Simulation summary

Within PET-MAD-S 1.6 (machine-learned potential), Cu1 Rh1 Zr4 (Cmmm) is found to have an average volume per atom of 19.3 A^3/atom.

Within PET-OMat-S (machine-learned potential), Zr3VMoC5 (Cm) is found to have an average volume per atom of 11.6 A^3/atom.

Within DFT-LDA, NbSnPtS6 (P3m1) is found to have an average volume per atom of 19.0 A^3/atom.

Within DFT (PBEsol), C6 Pb2 Si3 Sn1 (P1) is found to have an average volume per atom of 13.9 A^3/atom.